Simulation summary

When SnSi3O8 in No. 10 is calculated with GGA-PBEsol, the static dielectric constant κ is 11.7. We ran GGA-PBE on the cadmium zinc sulfide CdZn3S4 in No. 156 and found that its unit-cell parameter a is 3.923 Å, its cell parameter along the c axis is 12.96 Å, its calculated density is 4.200 g/cm³ and its nearest-neighbor distance averaged over all atoms is 2.378 Å.